DFT results

* LaTlSSe (P-6m2, no. 187), lattice fixed to that of YTlSSe: DFT-PBEsol static dielectric constant 20
* Ba2MgS2Br2 (I4/mmm), +2% biaxial strain in the (100) plane: DFT (r2SCAN) static dielectric constant 16
* La2LuScO6 (P-6m2): DFT (r2SCAN) static dielectric constant 17
* cubic spinel Ge3N4, P = 10 GPa: r²SCAN+D3(BJ) static dielectric constant 14 [observed: Ge3N4 (phase not stated): static permittivity = 6.5 (film)]
* Fr3TeS (P-6, no. 174): DFT-PBEsol static dielectric constant 9
* BeZn3Te4 (P-43m): PBEsol+U+D3(BJ)-ATM static dielectric constant 10
* Sr3As2 (P-3m1, no. 164), lattice fixed to that of Ca3As2: DFT-PBEsol (remark: doubtful) static dielectric constant 14
* Ga2Al2PSb2As (C2, no. 5): DFT-PBEsol (remark: doubtful) static dielectric constant 15
* NaHgBiS4 (I-4, no. 82): DFT-PBEsol (remark: doubtful) static dielectric constant 15
* BSiPN4 (R3, no. 146), +3% equibiaxial strain in (10-10): DFT-PBEsol static dielectric constant 7
* Ba2CN2Br2 (C2/m, no. 12): r²SCAN+D4 static dielectric constant 8
* H2MgO2 (Cm, no. 8): DFT (r2SCAN) static dielectric constant 6 [observed: H2MgO2 (P-3m1): static permittivity = 7 (powder)]
* Cd2Mg3ZnS6 (P1, no. 1): DFT-PBEsol static dielectric constant 8
* CuNbO3 (C2/m), +2.4% biaxial strain in the (001) plane, other dimensions held: DFT (r2SCAN) (remark: doubtful) static dielectric constant 18
* K2HgSiS4 (I-42m): DFT-PBEsol static dielectric constant 9
* SrGeF6 (Fm-3m, no. 225): DFT-PBEsol static dielectric constant 5
* Na2SiN2 (C2/m, no. 12): GAM (remark: doubtful) static dielectric constant 9
* NaClF2 (P6_3/mmc, no. 194): DFT-PBEsol static dielectric constant 7
* Ba3Sr5Si16 (Pm, no. 6): DFT-PBEsol (remark: doubtful) static dielectric constant 22
* Ca2Si3GeO10 (P-1): DFT (r2SCAN) static dielectric constant 10
* Mg3ZnSTe3 (R3m, no. 160): r²SCAN+D3(BJ)-ATM static dielectric constant 8
* baddeleyite-type ScOF: DFT-PBEsol static dielectric constant 13
* KLaS2 (R-3m), -1.5% uniaxial strain along [1-100]: DFT (r2SCAN) static dielectric constant 12
* HfSnO4 (C2/c), +1.5% biaxial strain in the (100) plane: DFT-PBEsol static dielectric constant 23
* Sr2Mg2SeS3 (Pmm2, no. 25): DFT-PBEsol static dielectric constant 15
* YLuPAsO8 (I-4m2, no. 119), lattice fixed to that of YLuVAsO8: DFT-PBEsol static dielectric constant 11
* RbTlSe (R3m, no. 160): DFT (r2SCAN) static dielectric constant 9
* Ba3SrHf2Se8 (C2, no. 5): DFT (r2SCAN) static dielectric constant 10
* Al2SiO5 (Cmcm, no. 63), lattice fixed to that of Al2TiO5: DFT-PBEsol static dielectric constant 19 [observed: unstrained Al2SiO5 (sillimanite, Pnma): static permittivity = 11 (at 1 MHz)]
* Sc2S3 (R-3c, no. 167), +1.6% equibiaxial strain in (11-20): DFT (r2SCAN) static dielectric constant 22
* Mg4BeCdTe6 (Cm): DFT-PBEsol static dielectric constant 9
* CsNa2InCl6 (R3, no. 146): DFT-PBEsol static dielectric constant 8